Calculated properties

tetragonal Zn$_3$AuIr$_2$ (space group #123)
functional: DFT-LDA
electronic DOS in a window of about ±0.2 eV centered on the Fermi energy: 0.282 states/eV per atom

orthorhombic CoZr$_3$ (space group #63)
functional: vdW-DF-cx
electronic DOS in a window of about ±0.2 eV centered on the Fermi energy: 1.233 states/eV per atom

orthorhombic Au$_2$RaF$_6$ (space group #71)
functional: HSE
electronic DOS in a window of about ±0.2 eV centered on the Fermi energy: 0.121 states/eV per atom

rhombohedral Mo$_2$NbC$_2$ (space group #166)
functional: SG4
electronic DOS in a window of about ±0.2 eV centered on the Fermi energy: 0.500 states/eV per atom

orthorhombic WNb$_2$HfN$_4$ (space group #25)
functional: DFT-LDA
electronic DOS in a window of about ±0.2 eV centered on the Fermi energy: 0.232 states/eV per atom

rhombohedral Al$_2$In$_3$P$_4$Sb (space group #160)
functional: SCAN+rVV10
electronic DOS in a window of about ±0.2 eV centered on the Fermi energy: 0.052 states/eV per atom

C11b PdTi$_2$, biaxial ε$_∥$ = -0.75%, (110) plane
functional: WC
electronic DOS in a window of about ±0.2 eV centered on the Fermi energy: 0.629 states/eV per atom
Fermi-surface average of v$_F$: 4.112 10⁵ m/s

rhombohedral NiFeO$_3$ (space group #148)
functional: r²SCAN
electronic DOS in a window of about ±0.2 eV centered on the Fermi energy: 0.313 states/eV per atom
DOS spin polarization near E$_F$: 99.84 %
largest local magnetic moment (spin contribution): 3.349 Bohr magnetons

monoclinic SnTiS$_2$Se$_2$ (space group #6), 2 GPa
functional: r²SCAN+D3(BJ)
electronic DOS in a window of about ±0.2 eV centered on the Fermi energy: 0.203 states/eV per atom

B1 cadmium(II) selenide
functional: SCAN
remark: doubtful: the average over energy may be far from the value at the Fermi level itself, and can even change the other way
electronic DOS in a window of about ±0.2 eV centered on the Fermi energy: 0.212 states/eV per atom
Fermi-surface average of v$_F$: 3.335 10⁵ m/s

orthorhombic Ga$_3$AlPBi$_3$ (space group #25), same cell size and shape as Ga$_3$AlPSb$_3$
functional: r²SCAN+D3(BJ)
electronic DOS in a window of about ±0.2 eV centered on the Fermi energy: 0.024 states/eV per atom

tetragonal Rh$_2$FeTi$_3$ (space group #123), same cell size and shape as Zr$_3$FeRh$_2$
functional: r²SCAN
remark: doubtful
electronic DOS in a window of about ±0.2 eV centered on the Fermi energy: 0.977 states/eV per atom
DOS spin polarization near E$_F$: 1.77 %
largest local magnetic moment (spin contribution): 2.685 Bohr magnetons

orthorhombic Al$_4$N$_3$As (space group #25)
functional: GGA-PBEsol
electronic DOS in a window of about ±0.2 eV centered on the Fermi energy: 0.103 states/eV per atom

hexagonal FeMn$_5$ (space group #189)
functional: GGA-PBEsol
electronic DOS in a window of about ±0.2 eV centered on the Fermi energy: 1.235 states/eV per atom
modulus of rigidity (Hill average): 151.3 GPa
Hill-averaged Young's modulus: 391.1 GPa
elastic tensor component C$_{11}$: 510.1 GPa
elastic tensor component C$_{12}$: 253.4 GPa
elastic tensor component C$_{13}$: 176.4 GPa

hexagonal Rh$_5$Ni (space group #187)
functional: vdW-DF-cx
electronic DOS in a window of about ±0.2 eV centered on the Fermi energy: 1.761 states/eV per atom
DOS spin polarization near E$_F$: -1.62 %
largest local magnetic moment (spin contribution): 0.399 Bohr magnetons

orthorhombic AgW$_5$ (space group #65), biaxial ε$_∥$ = -1%, (001) plane
functional: r²SCAN+D3(BJ)+SOC
electronic DOS in a window of about ±0.2 eV centered on the Fermi energy: 0.649 states/eV per atom
total energy per atom referenced to zero strain: 4.737 meV atom⁻¹
⟨σ$_∥$⟩ (tension positive): -5.071 GPa